First-principles data

Compound & Symmetry & System & Theory & Result & experiment \\
\hline
rutile TiO2 & P42/mnm & - & r2SCAN & bulk modulus 235 GPa & bulk modulus 215.5 GPa (rutile, adiabatic, ultrasonic) \\
AlTiS3 & I41/amd & - & r²SCAN+U+rVV10 & formation energy -1.4 eV per atom & - \\
Ba2O6Ru & Cmcm, no. 63 & - & r2SCAN & volume 14 Å³ per atom & - \\
Pd2Rh & P4/nmm, no. 129 & - & r2SCAN & volume 15 Å³ per atom & - \\
chromium arsenide (CrAs) & P213, no. 198 & spin polarisation off & r2SCAN & density 7.92 g/cm³; cohesive energy 3.04 eV/atom; states at Fermi level 1.237 per eV per atom & CrAs (B31 (MnP type), Pnma): density 6.81 g/cm³ \\
Mo4N5Y & C2/m, no. 12 & - & r2SCAN & density 8.24 g/cm³; energy above competing phases 283 meV/atom; cohesive energy 5.63 eV/atom; states at Fermi level 0.35 per eV per atom & - \\
Co4V (231) & I4/m, no. 87 & - & r2SCAN & work function 4.4 eV & - \\
Br6GaHo & P-1, no. 2 & - & r²SCAN+rVV10 & volume 33 Å³ per atom & - \\
Nb2O7Sn & P21/c, no. 14 & - & r²SCAN+rVV10 & magnetic moment 0.0 μB per atom & - \\
S12Sb2Sc2Ti3 & C2/m, no. 12 & - & HSE06+D3 & volume 22 Å³ per atom & - \\
O5Ru2 & C2/c, no. 15 & - & r²SCAN+U & formation energy -0.8 eV per atom & - \\
NaLi2Ni(CO3)(PO4) & P21 & - & r²SCAN+U & magnetic moment 0.0 μB per atom & - \\